Compound	Symmetry	Case	Functional	Remark	Result
gaseous Co(O)H	-	name: hydridooxocobalt	binary-encounter-Bethe (BEB) theory on Hartree-Fock orbitals with an ωB97M-V threshold	not checked against measurements; Hartree-Fock's electronic state may differ from DFT's	total electron-impact ionization cross section Q<sub>ion</sub>(12 eV) 0.0982 Å²; total electron-impact ionization cross section Q<sub>ion</sub>(15 eV) 0.581 Å²; total electron-impact ionization cross section Q<sub>ion</sub>(20 eV) 1.53 Å²; total electron-impact ionization cross section Q<sub>ion</sub>(30 eV) 2.92 Å²; total electron-impact ionization cross section Q<sub>ion</sub>(50 eV) 4.15 Å²; total electron-impact ionization cross section Q<sub>ion</sub>(70 eV) 4.55 Å²
one Ca atom on free-standing pristine graphene	-	-	RPBE on r²SCAN+rVV10 geometries	not checked against measurements; assumes that the spin changes freely	through-sheet diffusion barrier from where the atom lands 10.38 eV
gas-phase reaction MoO2Cl2 + SiH4 → MoO2HCl + SiH3Cl	-	-	ωB97M(2)//PBE0-D3(BJ)	not checked against measurements	ΔH^‡ at 298 K for one step, referenced to isolated reactants 107.7 kJ mol⁻¹
HCOOH_ad on the ruthenium (0001) facet already bearing Cp ligands at a surface density of 1.9 nm⁻²	-	1.59 nm² cell	rev-vdW-DF2	this method missed its lab check on clean surfaces	ΔE<sub>ads</sub> (negative for stable adsorption) -0.74 eV
cubic GaAs	F-43m	Be replacing Ga at the coherent twin interface with (111) twin plane, a rotation twin, charge -1	r²SCAN (VASP)	not checked against measurements; uncertain by about 0.005 eV from the potential step across the fault	dopant segregation energy at the site closest to the fault plane, taken from the side of the polar fault with the lower dopant energy, negative values meaning segregation is favored 0.030 eV; dopant segregation energy at the most favorable site near the fault, taken from the side of the polar fault with the lower dopant energy, negative values meaning segregation is favored -0.001 eV
[MoO<sub>2</sub>(C<sub>6</sub>H<sub>7</sub>O<sub>7</sub>)(OH)] in aqueous solution	-	distorted octahedral, singlet, ligand bound by 1 alcohol O and 2 carboxyl O, protonated at carboxyl O ×3; ligand, in any protonation state: citrate	B3LYP-D4/C-PCM with no outer waters	-	bond length from Mo to the ligand's alcohol O 1.944 Å; r(Mo–O_carboxyl) 2.406 Å; d(Mo–O<sub>oxo</sub>) 1.707 Å; Mo–O(hydroxo) bond length 1.910 Å
gaseous 1,3,5-C6H3F3	-	name: 1,3,5-trifluorobenzene	CCSD(T)//ωB97X-D3(BJ)	the ion is at best metastable	AEA -0.56 eV
hydroxylated β-Ga2O3(010), with 5.8 terminal OH and 5.8 bridging OH per nm², after replacing 0.7 OH per nm² by Cl	-	1.37 nm² cell	HSE06//r²SCAN+rVV10	-	E<sub>vac</sub>(modified) − E<sub>vac</sub>(unmodified), each relative to the potential deep in the slab 0.33 eV
third transition state of HF<sub>2</sub>⁻ attack on the silicon nitride model cluster Si(NH<sub>2</sub>)<sub>2</sub>F-NHSiH<sub>3</sub> in aqueous solution (Si–N cleavage pathway)	-	1 further explicit water, etchant at 1 mol/L, associative path; at this point: Si-F forms	B3LYP-D4/C-PCM	-	Si–N distance to the leaving group 1.766 Å; absolute value of the imaginary frequency 163 cm-1; interatomic distance r(Si-F) for the developing bond 2.372 Å; forming bond–leaving group bond angle 167 °
pseudomorphic Ru on the (111) surface of fcc Co	-	-	rev-vdW-DF2	the same calculation in r2SCAN+rVV10 missed its lab check on wetting	energy change per atom on transferring metal from its unstrained bulk to monolayer 1 (negative when it wets) 0.65 eV; ΔE per atom for adding monolayer 2 from unstrained bulk metal 0.64 eV; ΔE per atom for adding monolayer 3 from unstrained bulk metal 0.67 eV; formation energy of the first monolayer per unit area, from the bulk metal and the bare substrate 1.96 J/m2; binding energy per atom of the first monolayer relative to free atoms (positive = bound) 6.51 eV; energy cost per atom of placing the first monolayer in the second layer, with the substrate's top layer above it 0.13 eV
H-covered Si(001)-2×1, with one Ge atom just under the site	-	reaction BH3(g) + H* → BH2* + H2(g) (exchange with a surface group; the two bonds swap partners) at a surface Si atom, 2.36 nm² cell	HSE06-D3(BJ)//r²SCAN+rVV10	not checked against measurements; other bonds change too	reaction energy ΔE, separated reactants → separated products -0.17 eV
rhombohedral Bi<sub>2</sub>Te<sub>3</sub>	R-3m	carbon at the bismuth position (CBi)	r²SCAN+rVV10 with HSE06 band edges	this method missed its lab check on levels	zero-phonon line for hole capture in charge state -1 0.67 eV
the gas-phase dissociative electron attachment e⁻ + VO(NH2)3 → VO(NH2)2 + NH2⁻	-	-	CCSD(T)//ωB97X-D3(BJ)	not checked against measurements; some of this molecule's thresholds have a large triples correction	minimum energy thermochemically required for the reaction at 0 K 2.59 eV
tetragonal (P42/nmc) Hf0.5Zr0.5O2 with Si on 6.25% of the cation sites	-	clamped to the polar phase's (111) plane at -1% biaxial strain, in its own lowest orientation, one quasi-random Hf15Zr15Si2O64 cell	r2SCAN meta-GGA	the same calculation in r2SCAN+rVV10 missed its lab check; the tetragonal cell is distorted, and is tetragonal only on average	tr(ε^S)/3 (static, relative) 42.2; static relative permittivity perpendicular to the film plane, strain held fixed, 4-fold axis inclined about 55° to the normal 49.3; smallest principal value of ε<sub>r</sub>^S (static) 20.9; intermediate principal static κ at fixed strain 36.3; largest principal static relative permittivity ε^S 69.2
p(2×2) asymmetric-dimer reconstruction of clean Si(100)	-	O atom (in OH; bonded to H, and to Si of the surface) of reacted acetylacetone (enol) (split into C5H7O (on Si) and OH (on Si)), coverage 0.85 per nm²	PBEsol ΔSCF on r²SCAN+rVV10 geometries	not checked against measurements; other products may be lower	core-level O 1s binding-energy shift (relative to O bonded to H and C in gaseous Hacac) -1.72 eV
elementary step *MoF → *Mo + *F on Mo(321)	-	-	harmonic transition-state theory on RPBE//rev-vdW-DF2	-	log10(k<sub>f</sub>/s⁻¹) at 200 °C 7.8; log10(k<sub>f</sub>/s⁻¹) at 300 °C 8.6; log10(k<sub>f</sub>/s⁻¹) at 400 °C 9.2; 300 °C reverse rate constant per site at unit coverages, log10(k/s⁻¹) 8.2